| compound | theory | remark | result |
|---|---|---|---|
| N_O defect in a-Ga-Zn-O (Ga/Zn = 1/1) | HSE06 | a learned potential made the glass; not checked against measurements, and a related check on crystals missed; a single hole may be bound too weakly | SD of the (+1/0) CTL over sites 0.41 eV; SD of the (0/-1) CTL over sites 0.28 eV; standard deviation of ε(+1/0) − E_VBM across sites 0.35 eV; standard deviation of ε(0/-1) − E_VBM across sites 0.30 eV |
| interstitial O in non-crystalline In-Zn oxide of metal ratio In:Zn = 5:1 | r2SCAN | a learned potential made the glass; not checked against measurements, and a related check on crystals missed | SD of the (0/-2) CTL over sites 0.13 eV; standard deviation of ε(0/-2) − E_VBM across sites 0.19 eV |
| O-site vacancy in 5:1 In:Mg amorphous oxide (cation atomic ratio) | r2SCAN | a learned potential made the glass; not checked against measurements; the RPA puts such levels lower in energy; leaves out sites that trap nothing; some of its traps are shallow in r2SCAN, and may ionise in a larger cell | SD of the (+2/0) CTL over sites 0.35 eV; σ of ε(+2/0) over sites, after any downhill hop at each charge 0.29 eV; site-to-site standard deviation of the ε(+2/0) charge-transition level, both charge states at the same site 0.27 eV |
| N_O defect in a-In-Zn-O (In/Zn = 1/2) | HSE06 (relaxed in HSE06) | a learned potential made the glass; not checked against measurements, and a related check on crystals missed | SD of the (+1/0) CTL over sites 0.40 eV; standard deviation of ε(+1/0) − E_VBM across sites 0.41 eV |
| an O vacancy in amorphous In-Sn-Zn oxide (In:Sn:Zn = 3:1:2) | HSE06 | a learned potential made the glass; not checked against measurements; the RPA puts such levels lower in energy; some of its traps are shallow in r2SCAN, and may ionise in a larger cell; leaves out sites that trap nothing; at some sites another trap is over 1 eV lower | SD of the (+2/0) CTL over sites 0.25 eV; σ of ε(+2/0) over sites, after any downhill hop at each charge 0.28 eV; site-to-site standard deviation of the ε(+2/0) charge-transition level, both charge states at the same site 0.24 eV |
| a-In-Mg-Zn-O (In:Mg:Zn = 3:1:2) containing an H_i defect | r2SCAN | a learned potential made the glass; not checked against measurements; the RPA puts such levels lower in energy; some of its traps are shallow in r2SCAN, and may ionise in a larger cell | SD of the (+1/-1) CTL over sites 0.27 eV; σ of ε(+1/-1) over sites, after any downhill hop at each charge 0.27 eV |
| O-vacancy defect in a-In-Hf-Zn-O of metal composition In:Hf:Zn = 3:1:2 (atomic) | HISS | a learned potential made the glass; not checked against measurements; some of its traps are shallow in r2SCAN, and may ionise in a larger cell; leaves out sites that trap nothing; at some sites another trap is over 1 eV lower | SD of the (+2/0) CTL over sites 0.54 eV; σ of ε(+2/0) over sites, after any downhill hop at each charge 0.45 eV; site-to-site standard deviation of the ε(+2/0) charge-transition level, both charge states at the same site 0.40 eV |
| O vacancy filled by one H in amorphous In-Si-Zn oxide, In:Si:Zn atomic ratio 3:1:2 | HISS | a learned potential made the glass; not checked against measurements; some of its traps are shallow in r2SCAN, and may ionise in a larger cell; at some sites another trap is over 1 eV lower | SD of the (+1/-1) CTL over sites 0.23 eV; σ of ε(+1/-1) over sites, after any downhill hop at each charge 0.19 eV |